Simulation summary

r²SCAN+rVV10 predicts that trigonal RbTlSrCl6 (rubidium thallium strontium chloride) [P-31c] has an electron band mass of 2.00 m0.